Computed values

r2SCAN on HSE06 geometries run on hexagonal La₂O₃ (No. 164), Co_La defect, charge +3, spin 5/2, about Cs symmetry, nucleus: La with 7 O at 2.32 to 2.75 Å, 3.4 Å from the atom with the most spin, mean of 2 alike (remark: hardly checked against measurements for such a metal; a lower, rearranged state exists; the isotropic part lacks core polarization) finished: ¹³⁹La isotropic hyperfine coupling constant = 7.32 MHz, b(¹³⁹La) (A∥ = a_iso + 2b) = 2.11 MHz